Simulation summary

According to ωB97M-V//ωB97X-D3(BJ), the gas-phase dissociation Si(O)Me⁺ → SiO + CH3⁺ (remark: not checked against measurements) has a dissociation energy (T = 0 K) of 2.50 eV. According to ωB97M-V//ωB97X-D3(BJ), the gas-phase dissociation Ru(CNMe)⁻ → Ru⁻ + CNMe (CNMe: methyl isocyanide) (remark: not checked against measurements; unsure, as CCSD(T) disagrees; an atom's spin-orbit lowering may be too small) has a dissociation energy (T = 0 K) of 1.44 eV. At the ωB97M-V//ωB97X-D3(BJ) level, the gas-phase dissociation MoO2(NMe2)⁻ → MoO(NMe2) + O⁻ (remark: not checked against measurements) shows a dissociation energy (T = 0 K) of 6.66 eV. At the ωB97M-V//ωB97X-D3(BJ) level, the gas-phase dissociation N2⁺ → N⁺ + N (parent molecule: nitrogen) (remark: not checked against measurements; unsure, as CCSD(T) disagrees; may be wrong, to judge by measurements) shows a dissociation energy (T = 0 K) of 8.38 eV. At the ωB97M-V//ωB97X-D3(BJ) level, the gas-phase dissociation HfCl3(OEt)⁻ → HfCl3⁻ + OEt (remark: not checked against measurements; a structure keeps a stray imaginary mode) shows a dissociation energy (T = 0 K) of 4.62 eV. At the ωB97M-V//ωB97X-D3(BJ) level, the gas-phase dissociation GaH3(SMe2)⁺ (in loosely held pieces) → GaH2(SMe2)⁺ + H (remark: not checked against measurements; DFT may falsely share the charge between the ion's pieces) shows a dissociation energy (T = 0 K) of 0.35 eV. According to ωB97M-V//ωB97X-D3(BJ), the reaction CF3CH2CH3⁺(g) → CF3(g) + C2H5⁺(g) (parent molecule: 1,1,1-trifluoropropane) (remark: not checked against measurements) has a dissociation energy (T = 0 K) of 0.85 eV. At the ωB97M-V//ωB97X-D3(BJ) level, formation of the Cl⁺ fragment ion from gaseous GeF2Cl⁺ by neutral loss of GeF2 (remark: not checked against measurements) shows a dissociation energy (T = 0 K) of 5.13 eV. According to ωB97M-V//ωB97X-D3(BJ), the gas-phase dissociation AlMe2(OH2)⁻ (in loosely held pieces) → AlMe(OH2)⁻ (as loosely held pieces) + CH3 (remark: not checked against measurements) has a dissociation energy (T = 0 K) of 2.98 eV. At the ωB97M-V//ωB97X-D3(BJ) level, the gas-phase fragmentation of the Ir(SiH3)⁻ anion to Ir⁻ + SiH3 (remark: not checked against measurements) shows a dissociation energy (T = 0 K) of 3.41 eV. At the ωB97M-V//ωB97X-D3(BJ) level, the gas-phase dissociation C2H3Cl⁺ → CH2CCl⁺ + H (parent molecule: chloroethylene) (remark: not checked against measurements) shows a dissociation energy (T = 0 K) of 2.90 eV. At the ωB97M-V//ωB97X-D3(BJ) level, gas-phase elimination of an atomic fluorine anion from SiF2(NCO)⁻ to leave SiF(NCO) (remark: not checked against measurements) shows a dissociation energy (T = 0 K) of 3.82 eV. At the ωB97M-V//ωB97X-D3(BJ) level, the gas-phase dissociation Se(NMe2)⁻ → Se⁻ + NMe2 (remark: not checked against measurements) shows a dissociation energy (T = 0 K) of 1.87 eV. According to ωB97M-V//ωB97X-D3(BJ), the gas-phase dissociation GeH2(iBu)⁺ → GeH(iBu)⁺ + H (remark: not checked against measurements) has a dissociation energy (T = 0 K) of 3.35 eV. At the ωB97M-V//ωB97X-D3(BJ) level, the gas-phase dissociation Mo(NtBu)Cl⁻ → Mo(NtBu) + Cl⁻ (remark: not checked against measurements; a ground state's spin is unsure) shows a dissociation energy (T = 0 K) of 2.80 eV. According to ωB97M-V//ωB97X-D3(BJ), the gas-phase dissociation Co(C2Me2)(CO)(NO)⁻ → Co(C2Me2)(NO)⁻ + CO (C2Me2: 2-butyne) (remark: not checked against measurements; the double hybrid and the other functionals disagree; spin-contaminated) has a dissociation energy (T = 0 K) of 0.70 eV.